DFT results

According to hybrid DFT (HSE06), Na2BaOsO5 in Immm has a calculated Eg^dir of 1.49 eV.

At the hybrid DFT (HSE06) level, NaLiWF6 in No. 15 shows a calculated Eg^dir of 2.17 eV.

According to DFT (r2SCAN), Rb2CuAuH6 in No. 139 has a calculated Eg^dir of 1.79 eV and a calculated band-gap energy (incl. SOC) of 1.80 eV.

At the hybrid DFT (HSE06) level, MoNCl3 in No. 2 shows a calculated Eg^dir of 2.71 eV and a calculated band-gap energy (incl. SOC) of 2.69 eV.

At the DFT (r2SCAN) level, TlPuO(AsO4) in No. 15 shows a calculated Eg^dir of 0.95 eV and a calculated band-gap energy (incl. SOC) of 0.79 eV.

At the hybrid DFT (HSE06) level, Li2SnF6 in No. 162 shows a calculated Eg^dir of 7.85 eV, a calculated band-gap energy (incl. SOC) of 7.84 eV and a calculated smallest direct gap including spin–orbit coupling (SOC) of 7.85 eV.

At the hybrid DFT (HSE06) level, Mn2SnV3(PO4)6 in P1 shows a calculated Eg^dir of 1.68 eV and a calculated band-gap energy (incl. SOC) of 1.68 eV.

At the hybrid DFT (HSE06) level, K2Na(CO3)(HCO3)·2H2O in No. 62 shows a calculated Eg^dir of 6.34 eV and a calculated band-gap energy (incl. SOC) of 6.34 eV.

At the hybrid DFT (HSE06) level, RbLi6SbO6 in No. 166 shows a calculated Eg^dir of 5.21 eV, a calculated band-gap energy (incl. SOC) of 5.21 eV and a calculated smallest direct gap including spin–orbit coupling (SOC) of 5.21 eV.

At the hybrid DFT (HSE06) level, Na3Tl3CdCl8 in No. 166 shows a calculated Eg^dir of 4.28 eV, a calculated band-gap energy (incl. SOC) of 3.67 eV and a calculated smallest direct gap including spin–orbit coupling (SOC) of 4.09 eV.

At the hybrid DFT (HSE06) level, KYbAsO4 in R-3 shows a calculated Eg^dir of 1.27 eV, a calculated band-gap energy (incl. SOC) of 0.73 eV and a calculated smallest direct gap including spin–orbit coupling (SOC) of 0.73 eV.

According to hybrid DFT (HSE06), Ra3ZnGe2O8 in No. 164 has a calculated Eg^dir of 4.79 eV, a calculated band-gap energy (incl. SOC) of 4.59 eV and a calculated smallest direct gap including spin–orbit coupling (SOC) of 4.59 eV.

At the hybrid DFT (HSE06) level, CsBaCrH6 in No. 156 shows a calculated Eg^dir of 4.31 eV.

At the hybrid DFT (HSE06) level, RbNd(CO3)2 in No. 15 (remark: 4f levels left out) shows a calculated Eg^dir of 6.02 eV.

At the hybrid DFT (HSE06) level, RbY(SeO4)2 in P-3 shows a calculated Eg^dir of 6.21 eV and a calculated band-gap energy (incl. SOC) of 6.20 eV.

At the hybrid DFT (HSE06) level, Na2NiPuO6 in P21/c shows a calculated Eg^dir of 1.37 eV.